DFT results

When an O atom (bonded to 2 In and 1 Ga; 2.56 Å from the defect) at interstitial H (charge -1; as H on metal; nearest metals In at 1.9 Å, In at 2.0 Å, Ga at 2.6 Å, In at 2.9 Å and Ga at 3.4 Å) in amorphous In-Ga oxide (In:Ga = 1:1) is calculated with r²SCAN (remark: not checked against measurements; a learned potential made the glass; usually not the lowest form at this charge; includes a lasting rearrangement of the glass; without the cell's charged background, about 0.2 eV higher per unit of positive charge; with the core hole its sign may differ), the ΔE_B(O 1s, initial state) with respect to the pristine-film O average is 0.03 eV and the change in the atom's initial-state O 1s binding energy on introducing the defect is -0.11 eV.

When an O atom (bonded to 1 In and 3 Zn; 3.90 Å from the defect) at interstitial H (charge -1; as H on metal; nearest metals Zn at 1.7 Å, In at 1.9 Å, Zn at 2.6 Å, Zn at 2.8 Å and Zn at 3.2 Å) in amorphous In-Zn oxide (In:Zn = 1:3) is calculated with r²SCAN (remark: not checked against measurements; a learned potential made the glass; usually not the lowest form at this charge; without the cell's charged background, about 0.2 eV higher per unit of positive charge; with the core hole its sign may differ), the ΔE_B(O 1s, initial state) with respect to the pristine-film O average is 0.26 eV and the change in the atom's initial-state O 1s binding energy on introducing the defect is 0.05 eV.

When an O atom (bonded to 2 In and 1 Ga; 2.21 Å from the defect) at an O vacancy holding two H (charge 0; as two H on metals; the missing O was bonded to 3 In and 1 Zn; nearest metals In at 1.8 Å, Zn at 2.0 Å, In at 2.2 Å, In at 2.6 Å and Ga at 3.5 Å) in amorphous InGaZnO4 (a-InGaZnO4) is calculated with r²SCAN (remark: not checked against measurements; a learned potential made the glass; includes a lasting rearrangement of the glass; with the core hole its sign may differ), the ΔE_B(O 1s, initial state) with respect to the pristine-film O average is -0.28 eV and the change in the atom's initial-state O 1s binding energy on introducing the defect is 0.09 eV.

We ran r²SCAN on an O atom (bonded to 2 In, 1 Ga and 1 Zn; 3.07 Å from the defect) at an O vacancy (charge +2; the missing O was bonded to 1 Ga and 3 Zn; nearest metals Zn at 2.2 Å, Zn at 2.4 Å, Ga at 2.7 Å, Zn at 2.9 Å and In at 3.5 Å) in amorphous In-Ga-Zn oxide (In:Ga:Zn = 1:2:1) (remark: not checked against measurements; a learned potential made the glass; without the cell's charged background, about 0.2 eV higher per unit of positive charge; with the core hole its sign may differ) and found that its ΔE_B(O 1s, initial state) with respect to the pristine-film O average is -0.07 eV and its change in the atom's initial-state O 1s binding energy on introducing the defect is 0.20 eV.

We ran r²SCAN on an O atom (bonded to 3 In; 2.73 Å from the defect) at interstitial H (charge -1; as H on metal; nearest metals In at 1.8 Å, In at 2.0 Å, In at 3.1 Å, In at 3.4 Å and In at 3.4 Å) in amorphous In2O3 (a-In2O3) (remark: not checked against measurements; a learned potential made the glass; usually not the lowest form at this charge; includes a lasting rearrangement of the glass; without the cell's charged background, about 0.2 eV higher per unit of positive charge; with the core hole its sign may differ) and found that its ΔE_B(O 1s, initial state) with respect to the pristine-film O average is -0.17 eV and its change in the atom's initial-state O 1s binding energy on introducing the defect is -0.12 eV.

We ran r²SCAN on an O atom (bonded to 1 In, 1 Ga and 1 Zn; 2.51 Å from the defect) at an O vacancy holding one H (charge +1; as H on metal; the missing O was bonded to 3 Ga; nearest metals Ga at 1.7 Å, Ga at 1.9 Å, Ga at 2.0 Å, Zn at 3.5 Å and Zn at 3.5 Å) in non-crystalline In–Ga–Zn oxide with [In]:[Ga]:[Zn] = 1:3:2 (remark: not checked against measurements; a learned potential made the glass; without the cell's charged background, about 0.2 eV higher per unit of positive charge; with the core hole its sign may differ) and found that its ΔE_B(O 1s, initial state) with respect to the pristine-film O average is -0.06 eV and its change in the atom's initial-state O 1s binding energy on introducing the defect is 0.13 eV.

We ran r²SCAN on an O atom (bonded to 1 Ga and 2 Zn; 3.14 Å from the defect) at an O vacancy (charge +2; the missing O was bonded to 2 Ga and 2 Zn; nearest metals Ga at 2.5 Å, Zn at 2.6 Å, Zn at 3.0 Å, Ga at 3.1 Å and Zn at 3.1 Å) in amorphous GaZnO_x (Ga/Zn = 1/1) (remark: not checked against measurements; a learned potential made the glass; without the cell's charged background, about 0.2 eV higher per unit of positive charge; with the core hole its sign may differ) and found that its ΔE_B(O 1s, initial state) with respect to the pristine-film O average is -0.43 eV and its change in the atom's initial-state O 1s binding energy on introducing the defect is -0.06 eV.

When an O atom (bonded to 3 In and 1 Zn; 2.47 Å from the defect) at interstitial H (charge -1; as H on metal; nearest metals Ga at 1.7 Å, In at 1.9 Å, Zn at 2.2 Å, Ga at 3.0 Å and In at 3.4 Å) in non-crystalline In–Ga–Zn oxide with [In]:[Ga]:[Zn] = 3:1:2 is calculated with r²SCAN (remark: not checked against measurements; a learned potential made the glass; the structure isn't a minimum in HSE06; usually not the lowest form at this charge; without the cell's charged background, about 0.2 eV higher per unit of positive charge; with the core hole its sign may differ), the ΔE_B(O 1s, initial state) with respect to the pristine-film O average is 0.06 eV and the change in the atom's initial-state O 1s binding energy on introducing the defect is -0.20 eV.

We ran r²SCAN on an O atom (bonded to 2 Ga; 3.01 Å from the defect) at an O vacancy holding one H (charge +1; as H on metal; the missing O was bonded to 4 Ga; nearest metals Ga at 1.8 Å, Ga at 2.1 Å, Ga at 2.2 Å, Ga at 2.3 Å and Ga at 3.4 Å) in amorphous Ga2O3 (a-Ga2O3) (remark: not checked against measurements; a learned potential made the glass; without the cell's charged background, about 0.2 eV higher per unit of positive charge; with the core hole its sign may differ) and found that its ΔE_B(O 1s, initial state) with respect to the pristine-film O average is -0.48 eV and its change in the atom's initial-state O 1s binding energy on introducing the defect is -0.01 eV.

We ran r²SCAN on an O atom (bonded to 4 Zn; 3.08 Å from the defect) at an O vacancy holding one H (charge +1; as H on metal; the missing O was bonded to 4 Zn; nearest metals Zn at 1.8 Å, Zn at 2.0 Å, Zn at 2.5 Å, Zn at 3.0 Å and Ga at 3.0 Å) in amorphous GaZnO_x (Ga/Zn = 1/2) (remark: not checked against measurements; a learned potential made the glass; without the cell's charged background, about 0.2 eV higher per unit of positive charge; with the core hole its sign may differ) and found that its ΔE_B(O 1s, initial state) with respect to the pristine-film O average is 0.06 eV and its change in the atom's initial-state O 1s binding energy on introducing the defect is -0.10 eV.

We ran r²SCAN on an O atom (bonded to 1 In, 1 Ga and 1 Zn; 3.20 Å from the defect) at interstitial H (charge +1; as a hydroxyl; nearest metals Zn at 2.4 Å, Zn at 2.5 Å, Zn at 2.6 Å, In at 2.8 Å and In at 3.6 Å) in non-crystalline In–Ga–Zn oxide with [In]:[Ga]:[Zn] = 4:2:3 (remark: not checked against measurements; a learned potential made the glass; includes a lasting rearrangement of the glass; without the cell's charged background, about 0.2 eV higher per unit of positive charge; with the core hole its sign may differ) and found that its ΔE_B(O 1s, initial state) with respect to the pristine-film O average is -0.06 eV and its change in the atom's initial-state O 1s binding energy on introducing the defect is -0.14 eV.

When an O atom (bonded to 3 In and 1 Zn; to 2 In and 1 Zn without the defect; 3.90 Å from the defect) at an O vacancy holding two H (charge +2; as one H on metal and a hydroxyl; the missing O was bonded to 2 In and 2 Zn; nearest metals In at 2.2 Å, In at 2.6 Å, Zn at 2.7 Å, Zn at 3.0 Å and In at 3.8 Å) in non-crystalline In–Ga–Zn oxide with [In]:[Ga]:[Zn] = 2:1:2 is calculated with r²SCAN (remark: not checked against measurements; a learned potential made the glass; the structure isn't a minimum in HSE06; without the cell's charged background, about 0.2 eV higher per unit of positive charge; with the core hole its sign may differ), the ΔE_B(O 1s, initial state) with respect to the pristine-film O average is -0.06 eV and the change in the atom's initial-state O 1s binding energy on introducing the defect is 0.32 eV.

When an O atom (bonded to 1 In and 2 Ga; 3.32 Å from the defect) at interstitial H (charge +1; as a hydroxyl; nearest metals Ga at 2.4 Å, In at 2.5 Å, Zn at 2.8 Å, Ga at 2.9 Å and In at 3.4 Å) in non-crystalline In–Ga–Zn oxide with [In]:[Ga]:[Zn] = 2:2:1 is calculated with r²SCAN (remark: not checked against measurements; a learned potential made the glass; without the cell's charged background, about 0.2 eV higher per unit of positive charge; with the core hole its sign may differ), the ΔE_B(O 1s, initial state) with respect to the pristine-film O average is 0.85 eV and the change in the atom's initial-state O 1s binding energy on introducing the defect is 0.15 eV.

When an O atom (bonded to 3 Ga; 2.99 Å from the defect) at an O vacancy holding one H (charge -1; as H on metal; the missing O was bonded to 1 In and 2 Ga; nearest metals Ga at 1.9 Å, In at 2.0 Å, Ga at 2.4 Å, Ga at 3.4 Å and Ga at 3.6 Å) in amorphous InGaO_x (In/Ga = 1/5) is calculated with r²SCAN (remark: not checked against measurements; a learned potential made the glass; metals trap two of the electrons, and in HSE06 such forms are almost never as stable as charge +1; without the cell's charged background, about 0.2 eV higher per unit of positive charge; with the core hole its sign may differ), the ΔE_B(O 1s, initial state) with respect to the pristine-film O average is -0.32 eV and the change in the atom's initial-state O 1s binding energy on introducing the defect is -0.06 eV.

When an O atom (bonded to 1 Ga and 2 Zn; 1.82 Å from the defect) at an O vacancy holding two H (charge +2; as one H on metal and a hydroxyl; the missing O was bonded to 1 Ga and 3 Zn; nearest metals Ga at 1.7 Å, Zn at 2.0 Å, Zn at 2.1 Å, Zn at 2.4 Å and Ga at 3.3 Å) in non-crystalline In–Ga–Zn oxide with [In]:[Ga]:[Zn] = 1:3:6 is calculated with r²SCAN (remark: not checked against measurements; a learned potential made the glass; includes a lasting rearrangement of the glass; without the cell's charged background, about 0.2 eV higher per unit of positive charge; with the core hole its sign may differ), the ΔE_B(O 1s, initial state) with respect to the pristine-film O average is 0.33 eV and the change in the atom's initial-state O 1s binding energy on introducing the defect is 0.60 eV.

When an O atom (bonded to 1 Ga and 2 Zn; 3.45 Å from the defect) at an O vacancy holding one H (charge +1; as H on metal; the missing O was bonded to 4 Zn; nearest metals Zn at 1.7 Å, Zn at 2.1 Å, Zn at 2.7 Å, Zn at 2.7 Å and Ga at 3.2 Å) in amorphous GaZnO_x (Ga/Zn = 1/5) is calculated with r²SCAN (remark: not checked against measurements; a learned potential made the glass; without the cell's charged background, about 0.2 eV higher per unit of positive charge; with the core hole its sign may differ), the ΔE_B(O 1s, initial state) with respect to the pristine-film O average is -0.21 eV and the change in the atom's initial-state O 1s binding energy on introducing the defect is -0.18 eV.

We ran r²SCAN on an O atom (bonded to 1 In and 2 Ga; to 2 Ga without the defect; 3.72 Å from the defect) at an O vacancy (charge +2; the missing O was bonded to 2 In, 1 Ga and 1 Zn; nearest metals Zn at 2.5 Å, In at 2.8 Å, Ga at 2.8 Å, In at 3.3 Å and In at 3.5 Å) in amorphous In-Ga-Zn oxide (In:Ga:Zn = 3:2:1) (remark: not checked against measurements; a learned potential made the glass; includes a lasting rearrangement of the glass; without the cell's charged background, about 0.2 eV higher per unit of positive charge; with the core hole its sign may differ) and found that its ΔE_B(O 1s, initial state) with respect to the pristine-film O average is 0.20 eV and its change in the atom's initial-state O 1s binding energy on introducing the defect is 0.21 eV.

When an O atom (of a hydroxyl; neighbours Zn at 1.98 Å (which has 4 O), Zn at 2.15 Å (5 O), In at 2.30 Å (5 O); H at 0.968 Å; 0.97 Å from the defect) at interstitial H (charge -1; as a hydroxyl; nearest metals Zn at 2.3 Å, Zn at 2.5 Å, In at 2.7 Å, In at 2.9 Å and In at 2.9 Å) in amorphous InZnO_x (In/Zn = 2/1) is calculated with r²SCAN (remark: not checked against measurements; a learned potential made the glass; it may ionize in a larger cell; metals trap two of the electrons, and in HSE06 such forms are almost never as stable as charge +1; includes a lasting rearrangement of the glass; without the cell's charged background, about 0.2 eV higher per unit of positive charge; with the core hole its sign may differ), the ΔE_B(O 1s, initial state) with respect to the pristine-film O average is 0.42 eV and the change in the atom's initial-state O 1s binding energy on introducing the defect is 0.77 eV.

When an O atom (bonded to 2 In and 2 Zn; 3.26 Å from the defect) at interstitial H (charge -1; as H on metal; nearest metals Ga at 1.6 Å, Zn at 1.9 Å, Zn at 2.3 Å, In at 3.0 Å and Zn at 3.2 Å) in non-crystalline In–Ga–Zn oxide with [In]:[Ga]:[Zn] = 1:1:2 is calculated with r²SCAN (remark: not checked against measurements; a learned potential made the glass; usually not the lowest form at this charge; includes a lasting rearrangement of the glass; without the cell's charged background, about 0.2 eV higher per unit of positive charge; with the core hole its sign may differ), the ΔE_B(O 1s, initial state) with respect to the pristine-film O average is 0.32 eV and the change in the atom's initial-state O 1s binding energy on introducing the defect is 0.03 eV.

We ran r²SCAN on an O atom (bonded to 4 In; to 3 In without the defect; 3.87 Å from the defect) at an O vacancy (charge +2; the missing O was bonded to 2 In and 1 Zn; nearest metals In at 2.1 Å, Zn at 2.2 Å, In at 2.6 Å, In at 3.3 Å and In at 3.4 Å) in amorphous In-Ga-Zn oxide (In:Ga:Zn = 10:1:1) (remark: not checked against measurements; a learned potential made the glass; without the cell's charged background, about 0.2 eV higher per unit of positive charge; with the core hole its sign may differ) and found that its ΔE_B(O 1s, initial state) with respect to the pristine-film O average is -0.59 eV and its change in the atom's initial-state O 1s binding energy on introducing the defect is -0.32 eV.

We ran r²SCAN on an O atom (bonded to 4 In; 3.21 Å from the defect) at interstitial H (charge +1; as a hydroxyl; nearest metals In at 2.6 Å, In at 2.6 Å, In at 2.7 Å, In at 3.2 Å and In at 3.5 Å) in non-crystalline In–Ga–Zn oxide with [In]:[Ga]:[Zn] = 4:1:1 (remark: not checked against measurements; a learned potential made the glass; the structure isn't a minimum in HSE06; without the cell's charged background, about 0.2 eV higher per unit of positive charge; with the core hole its sign may differ) and found that its ΔE_B(O 1s, initial state) with respect to the pristine-film O average is 0.67 eV and its change in the atom's initial-state O 1s binding energy on introducing the defect is -0.05 eV.

We ran r²SCAN on an O atom (bonded to 2 In and 2 Ga; 3.16 Å from the defect) at an O vacancy (charge +2; the missing O was bonded to 2 In, 1 Ga and 1 Zn; nearest metals In at 2.1 Å, Zn at 2.4 Å, Ga at 2.4 Å, In at 2.7 Å and In at 3.5 Å) in amorphous In-Ga-Zn oxide (In:Ga:Zn = 2:1:1) (remark: not checked against measurements; a learned potential made the glass; the structure isn't a minimum in HSE06; without the cell's charged background, about 0.2 eV higher per unit of positive charge; with the core hole its sign may differ) and found that its ΔE_B(O 1s, initial state) with respect to the pristine-film O average is 0.53 eV and its change in the atom's initial-state O 1s binding energy on introducing the defect is 0.23 eV.

We ran r²SCAN on an O atom (bonded to 2 In and 1 Ga; 3.27 Å from the defect) at an O vacancy (charge 0; the missing O was bonded to 3 In and 1 Zn; nearest metals In at 1.7 Å, In at 1.8 Å, In at 2.7 Å, Zn at 2.7 Å and In at 3.6 Å) in non-crystalline In–Ga–Zn oxide with [In]:[Ga]:[Zn] = 5:1:3 (remark: not checked against measurements; a learned potential made the glass; with the core hole its sign may differ) and found that its ΔE_B(O 1s, initial state) with respect to the pristine-film O average is -0.44 eV and its change in the atom's initial-state O 1s binding energy on introducing the defect is -0.11 eV.

When an O atom (bonded to 1 In and 2 Ga; 3.78 Å from the defect) at interstitial H (charge -1; as a hydroxyl; nearest metals In at 2.6 Å, In at 2.8 Å, Ga at 2.9 Å, Ga at 3.0 Å and Ga at 3.4 Å) in amorphous InGaO_x (In/Ga = 1/2) is calculated with r²SCAN (remark: not checked against measurements; a learned potential made the glass; metals trap two of the electrons, and in HSE06 such forms are almost never as stable as charge +1; without the cell's charged background, about 0.2 eV higher per unit of positive charge; with the core hole its sign may differ), the ΔE_B(O 1s, initial state) with respect to the pristine-film O average is 0.21 eV and the change in the atom's initial-state O 1s binding energy on introducing the defect is -0.30 eV.

We ran r²SCAN on an O atom (bonded to 4 In; 2.93 Å from the defect) at an O vacancy holding two H (charge 0; as two H on metals; the missing O was bonded to 3 In; nearest metals In at 2.0 Å, In at 2.4 Å, In at 2.5 Å, In at 2.6 Å and In at 3.1 Å) in non-crystalline In–Ga–Zn oxide with [In]:[Ga]:[Zn] = 5:1:6 (remark: not checked against measurements; a learned potential made the glass; includes a lasting rearrangement of the glass; with the core hole its sign may differ) and found that its ΔE_B(O 1s, initial state) with respect to the pristine-film O average is 0.49 eV and its change in the atom's initial-state O 1s binding energy on introducing the defect is -0.17 eV.

When an O atom (bonded to 2 In and 2 Zn; 3.72 Å from the defect) at an O vacancy holding two H (charge +2; as one H on metal and a hydroxyl; the missing O was bonded to 2 In and 2 Zn; nearest metals In at 2.0 Å, Zn at 2.2 Å, In at 2.4 Å, Zn at 2.7 Å and Zn at 3.1 Å) in non-crystalline In–Ga–Zn oxide with [In]:[Ga]:[Zn] = 3:1:1 is calculated with r²SCAN (remark: not checked against measurements; a learned potential made the glass; without the cell's charged background, about 0.2 eV higher per unit of positive charge; with the core hole its sign may differ), the ΔE_B(O 1s, initial state) with respect to the pristine-film O average is 0.53 eV and the change in the atom's initial-state O 1s binding energy on introducing the defect is 0.07 eV.

We ran r²SCAN on an O atom (bonded to 1 In and 3 Zn; 2.77 Å from the defect) at an O vacancy holding one H (charge +1; as H on metal; the missing O was bonded to 1 Ga and 3 Zn; nearest metals Ga at 1.7 Å, Zn at 1.9 Å, Zn at 2.5 Å, Zn at 2.6 Å and Zn at 3.2 Å) in non-crystalline In–Ga–Zn oxide with [In]:[Ga]:[Zn] = 1:1:4 (remark: not checked against measurements; a learned potential made the glass; includes a lasting rearrangement of the glass; without the cell's charged background, about 0.2 eV higher per unit of positive charge; with the core hole its sign may differ) and found that its ΔE_B(O 1s, initial state) with respect to the pristine-film O average is 0.24 eV and its change in the atom's initial-state O 1s binding energy on introducing the defect is 0.46 eV.

When an O atom (neighbours Zn at 2.00 Å (which has 4 O), In at 2.06 Å (4 O), In at 2.18 Å (6 O), In at 2.33 Å (6 O); 3.22 Å from the defect) at an O vacancy (charge 0; the missing O was bonded to 3 In and 1 Zn; nearest metals In at 1.8 Å, Zn at 2.4 Å, In at 2.6 Å, In at 2.7 Å and In at 3.0 Å) in amorphous InZnO_x (In/Zn = 5/1) is calculated with r²SCAN (remark: not checked against measurements; a learned potential made the glass; it may ionize in a larger cell; with the core hole its sign may differ), the ΔE_B(O 1s, initial state) with respect to the pristine-film O average is 0.64 eV and the change in the atom's initial-state O 1s binding energy on introducing the defect is 0.50 eV.